Task: estimate the HSE06 ΔSCF on r²SCAN geometries result for F on S's site next to Ta on Mo's site in 2H-MoS2 in P63/mmc (2H polytype, at the measured lattice, charge 0, atom: Ta with 1 F at 2.19 Å and 5 S at 2.41 to 2.43 Å, part of the defect) (remark: such values missed their lab check, which had only other elements; the frozen core may make Ta's shifts 10 to 20% too large).
Answer: Ta 4f core-level shift with respect to Ta_Mo in the -1 charge state 0.87 eV